DFT (LDA) predicts that the (11-20) surface of HfWN2 (space group P-6m2) (5.8 Å film) has a density of states within about 0.2 eV of the Fermi energy of 0.621 states/eV per atom.
hybrid DFT (HSE06) gives Vac_V⁰ in AlVC2 (space group P63mc) (32-atom cell) a total spin moment m_s of the cell of 1 μ_B and a largest local spin magnetic moment μ_spin of 0.144 μ_B.
r2SCAN+D3(BJ) predicts that Li_i⁰ in Sn2S3Se (space group Imm2) (24-atom cell, from the pure elements) (remark: doubtful: it includes the strain energy of another functional's geometry) has a defect formation energy of -1.86 eV.
BLYP gives ThAl2(11-20) (space group P6/mmm) (8.8 Å film) (remark: doubtful: it includes the strain energy of another functional's geometry) a surface energy of 1.04 J m-2.